Calculated properties

* hydroxylated monoclinic HfO2(-111), with 2.3 terminal OH and 2.3 bridging OH per nm², reaction O-H* + Hf(OiPr)4 → O-Hf(OiPr)3* + iPrOH (first ligand exchange), 1.31 nm² cell: r2SCAN+rVV10 d_Hf-O (new bond, final state) 1.92 Å
* amorphous SiO2 with 4.1 OH per nm², reaction O-H* + HfCp(OMe)3 → O-Hf(OMe)3* + CpH (HfCp(OMe)3 = (cyclopentadienyl)trimethoxohafnium), 1.45 nm² cell: r2SCAN+rVV10 (remark: one patch of a glass that a learned potential made; the reference surface relaxed to a lower form; the slab has a lower form) r(Hf–O) for the bond formed, product structure 2.03 Å